Simulation summary

the reaction RhO(EtCp)* → RhO* + (EtCp)* on Rh(100) | rev-vdW-DF2 (remark: further bonds break past the saddle) | stretched Rh-C bond length in the TS geometry (bond breaking) 3.73 Å | ν‡ (magnitude of the imaginary frequency, fixed slab) 8 1/cm | net Bader charge on the adsorbate in the activated complex -0.70 e | ZPE(TS) − ZPE(reactant state) 0.02 eV